We ran r²SCAN on In2GaAlAs4 (I-4) and found that its shear modulus is 37 GPa and its Young modulus is 93 GPa. We ran r2SCAN+rVV10 on orthorhombic BiIn₂O₂F₅ (Cmc2₁) and found that its shear modulus is 42 GPa and its Young modulus is 113 GPa. We ran r2SCAN+rVV10 on cubic Cs₂Pb₂O₃ (I2₁3) and found that its shear modulus is 10 GPa and its Young modulus is 26 GPa. When Zr3Co4Al8 (Fm-3m) is calculated with r²SCAN, the shear modulus is 104 GPa and the Young modulus is 252 GPa.